DFT results

monoclinic Nb1 Si4 W1 (space group P21/m, monoclinic), (010) surface, 9.1 Å thick film; PBEsol; vacuum work function: 4.17 eV
monoclinic Al3 Cu3 Ru4 (space group C2/m, monoclinic), (100) surface, 7.3 Å thick film; PBEsol (remark: doubtful: the cells may differ in a second way, such as a distortion that only some of them made, so their differences needn't come from the stated change); vacuum work function: 4.11 eV